Computed values

TiNbRu₃Ga in Amm2, uniaxial [001] strain of -3% by DFT-PBEsol -> lowest zone-centre optic mode frequency (negative when imaginary) 129.2 cm-1
Ba₂LaNbO₆ in C2/m by DFT-r2SCAN -> lowest zone-centre optic mode frequency (negative when imaginary) 64.25 cm-1, mean electronic dielectric constant ε∞ 4.489, directionally averaged long-wavelength refractive index 2.119